Compound, Symmetry, Case, Functional, Result
trigonal BaIrGeO6, P312, +2% biaxial strain in the (0001) plane, HSE, magnetization M 0.33 μB/atom
tetragonal Ta5Mn4Rh, P4/mmm, -, GGA-PBEsol, V/N 14.2 Å3/atom
trigonal SrHfP2O8, P-3m1, -, GGA-PBEsol, effective mass of electrons 0.65 m_e
rhombohedral MoSi4C5, R3m, +1% biaxial strain in the (0001) plane, OFR2, average DOS within approximately ±0.2 eV of the Fermi level 0.133 states/eV per atom
CeAu2In, Fm-3m, -, SevenNet-0 (machine-learned potential), formation enthalpy -0.65 eV per atom
orthorhombic silver tetraiodozincate, Aem2, -, PET-MAD-S 1.6 (machine-learned potential), formation enthalpy -0.59 eV per atom
trigonal Ba2ScAl3O8, P3, -, GGA-PBEsol, formation enthalpy -3.10 eV per atom
tetragonal CoNiP, P4/nmm, -1.5% biaxial strain in the (100) plane, HSE, calculated E_gap 0.00 eV
trigonal CdZn7O8, P3m1, -, r²SCAN, direction-averaged hole mass m_h (harmonic mean) 0.512 m_e
hexagonal V3ZnN2, P63/mmc, -, GGA-PBEsol, V/N 10.4 Å3/atom
AlGa5N5As, P-6m2, -, HSE06+D3(BJ), calculated E_g (direct) 0.960 eV
VCu2Ge, I4/mmm, "+2% uniaxial strain along [110], other dimensions held", MS-PBEl, average DOS within approximately ±0.2 eV of the Fermi level 0.818 states/eV per atom; Fermi-surface average of v_F 3.653 10⁵ m/s